formula & symmetry & method & remark & result \\
\hline
monoclinic cobalt monogermanide & C2/m & RPBE & not checked against measurements & square of the intraband plasma energy, xx component along the a axis 5.35 eV²; (ħω_p,yy)² along b 36.5 eV²; squared Drude plasma energy, zz 8.56 eV² \\
MoB & I41/amd & r²SCAN + SOC & not checked against measurements & square of the intraband plasma energy along the a axis 34.5 eV²; cc component of the squared intraband plasma frequency, (ħω_p,cc)² 22.8 eV² \\